Simulation summary

Q: What does r²SCAN ΔSCF give for a native oxygen interstitial in rutile stannic oxide (charge 0, atom: Sn with 7 O at 2.01 to 2.20 Å, 2.2 Å from the defect) (remark: such values missed their lab check, which had only other elements)?
A: The binding-energy shift of the Sn 3d photoemission peak from its position in the defect-free material is 0.20 eV, the initial-state component of the tin 3d XPS chemical shift, referenced to the defect-free host is 0.19 eV and the ΔE_B(Sn 3d) due to final-state effects (vs. the pristine host) is 0.01 eV.